- Rb3YAc2Te6 in C2/m: r2SCAN+rVV10 cell volume per atom 40.9 Å^3/atom
- Li2BeSiSe4 in I-4: r²SCAN cell volume per atom 21.1 Å^3/atom
- Rb2Sc3F11 in P21/m: r²SCAN cell volume per atom 15.2 Å^3/atom
- SrCa4Mg in P4/mmm: r²SCAN cell volume per atom 41.3 Å^3/atom
- Ce2NpN4 in Pbam: r²SCAN cell volume per atom 15.3 Å^3/atom
- Ti4Ta2Nb2W in P-1: r²SCAN cell volume per atom 17.3 Å^3/atom
- ScHfFeRh in P4mm: r²SCAN cell volume per atom 16.1 Å^3/atom
- Hf3Cu4Ge4 in Immm: r²SCAN cell volume per atom 15.4 Å^3/atom